| compound | space group | theory | result |
|---|---|---|---|
| Mo5W6V | Immm, no. 71 | r²SCAN | ρλ along the worst axis 10.6 ×10⁻¹⁶ Ω m² |
| Sr2Pd7Al12 | P-6 | r²SCAN | ρλ along the worst axis 34.8 ×10⁻¹⁶ Ω m² |
| Cr2P | P-62m | r²SCAN | ρλ along the worst axis 37.2 ×10⁻¹⁶ Ω m²; spin polarization of the current -39 % |
| SnMgN | C2/m, no. 12 | r2SCAN+rVV10 | ρλ along the worst axis 146 ×10⁻¹⁶ Ω m² |
| Pd14FeCr | P4/mmm, no. 123 | r²SCAN | ρλ along the worst axis 10.8 ×10⁻¹⁶ Ω m²; spin polarization of the current 2 % |
| Bi2Ti8Sb | C2/m, no. 12 | r²SCAN | ρλ along the worst axis 81.2 ×10⁻¹⁶ Ω m² |
| Ga2Ir7Sr3 | R-3m, no. 166 | r²SCAN | ρλ along the worst axis 62.7 ×10⁻¹⁶ Ω m² |
| ordered AgGa2.5Al2.5 | C2/m, no. 12 | r²SCAN | ρλ along the worst axis 15.3 ×10⁻¹⁶ Ω m² |
| Sc3Zr2In4 | C2/m | r²SCAN | ρλ along the worst axis 57.7 ×10⁻¹⁶ Ω m² |
| Pt6Ni5W | Immm, no. 71 | r²SCAN | ρλ along the worst axis 22.4 ×10⁻¹⁶ Ω m²; spin polarization of the current 11 % |
| TaMoAu | P21/m | r²SCAN | ρλ along the worst axis 25.3 ×10⁻¹⁶ Ω m² |
| HfMg2Sc2 | I4/mmm, no. 139 | r²SCAN | ρλ along the worst axis 59.5 ×10⁻¹⁶ Ω m² |
| PdRu5Sc6 | Immm, no. 71 | r²SCAN | ρλ along the worst axis 12.2 ×10⁻¹⁶ Ω m² |
| ScPd5 | P-62m | r²SCAN | ρλ along the worst axis 17.7 ×10⁻¹⁶ Ω m² |
| Mg4YSr3 | P4/mmm, no. 123 | r²SCAN | ρλ along the worst axis 25.0 ×10⁻¹⁶ Ω m²; spin polarization of the current -11 % |
| CuYP2 | Fmm2, no. 42 | r²SCAN | ρλ along the worst axis 192 ×10⁻¹⁶ Ω m² |
| Ga9Ir2Ba | P6/mmm, no. 191 | r²SCAN | ρλ along the worst axis 39.0 ×10⁻¹⁶ Ω m² |
| Np2RhRbS4 | Cmcm, no. 63 | r²SCAN | ρλ along the worst axis 584 ×10⁻¹⁶ Ω m²; spin polarization of the current 12 % |
| Sn4Cu3RuLa2 | P-4m2, no. 115 | r²SCAN | ρλ along the worst axis 36.8 ×10⁻¹⁶ Ω m² |
| BiRuY3 | P2_1/m, no. 11 | r2SCAN+rVV10 | ρλ along the worst axis 47.9 ×10⁻¹⁶ Ω m²; spin polarization of the current -7 % |
| V12MnGe3 | Pmmm | r²SCAN | ρλ along the worst axis 19.9 ×10⁻¹⁶ Ω m²; spin polarization of the current -28 % |
| Ga8Ir3La3 | Immm, no. 71 | r²SCAN | ρλ along the worst axis 36.5 ×10⁻¹⁶ Ω m² |
| Y2Pd3In5 | Cmc21 | r²SCAN | ρλ along the worst axis 63.9 ×10⁻¹⁶ Ω m² |
| Sn2In3Rh6B2 | P-62m, no. 189 | r²SCAN | ρλ along the worst axis 29.5 ×10⁻¹⁶ Ω m² |
| Co2Zr2Si | Cmmm, no. 65 | r²SCAN | ρλ along the worst axis 24.8 ×10⁻¹⁶ Ω m² |
| ZrHfCSb | P6_3mc, no. 186 | r²SCAN | ρλ along the worst axis 18.1 ×10⁻¹⁶ Ω m² |
| Ag3Pd12Ti | P4/mmm, no. 123 | r²SCAN | ρλ along the worst axis 15.1 ×10⁻¹⁶ Ω m²; spin polarization of the current 4 % |
| Cu2ScCa | P4/mmm, no. 123 | r²SCAN | ρλ along the worst axis 11.8 ×10⁻¹⁶ Ω m² |
| Al2Au4MnMg | R-3m, no. 166 | r²SCAN | ρλ along the worst axis 20.8 ×10⁻¹⁶ Ω m² |
| SnAu10Ba | Pmmm, no. 47 | r²SCAN | ρλ along the worst axis 20.8 ×10⁻¹⁶ Ω m² |
| Au6CuMg | P4/mmm, no. 123 | r²SCAN | ρλ along the worst axis 10.5 ×10⁻¹⁶ Ω m² |
| Sc2Y2Si2N | I4/mmm, no. 139 | r²SCAN | ρλ along the worst axis 34.5 ×10⁻¹⁶ Ω m²; spin polarization of the current 53 % |